Computed values

According to RPA@r²SCAN, B19 WIr in Pmma (remark: doubtful: it includes the strain energy of another functional's geometry) has an E_f of -0.33 eV per atom.
According to GGA-PBEsol, TiAl2 in I41/amd has an E_f of -0.44 eV per atom.
At the HSE06 hybrid DFT level, MgPb3S4 in C2/m shows an E_f of -0.76 eV per atom.
According to rev-vdW-DF2, Ga2S2Se in R-3m has an E_f of -0.57 eV per atom.
According to SCAN, WSiC2 in P6_3mc has an E_f of 0.34 eV per atom.
According to SCAN, Ag2HfBr5I in I4mm (remark: doubtful: it includes the strain energy of another functional's geometry) has an E_f of -0.99 eV per atom.
According to GGA-PBEsol, NaLuTe2 in P-6m2 has an E_f of -0.98 eV per atom.
According to r²SCAN+rVV10, Ti2Ir2Co2ZnGa in P-4m2 has an E_f of -0.64 eV per atom.
According to WC, MnCoAl2 in P4/mmm has an E_f of -0.39 eV per atom.
At the HSE06 hybrid DFT level, MgIn2SnO6 in P-6m2 shows an E_f of -1.73 eV per atom.
At the r2SCAN meta-GGA level, VSi2C3 in Cmc2_1 (Cmc21-ordered, unlike-pair fraction 56%) shows an E_f of -0.07 eV per atom.
At the GGA-PBEsol level, TiFePb in Cmcm shows an E_f of 0.12 eV per atom.
According to GGA-PBEsol, FePbSi in Ima2 (remark: not the ground state) has an E_f of 0.23 eV per atom.
According to GGA-PBEsol, MgSc3Rh3Zn2 in Amm2 has an E_f of -0.62 eV per atom.
At the mBEEF level, Sc3C in R-3c (remark: doubtful: it includes the strain energy of another functional's geometry) shows an E_f of -0.32 eV per atom.
According to AM05, ordered Fe3Ga0.5Al0.5 in P4/mmm has an E_f of -0.16 eV per atom.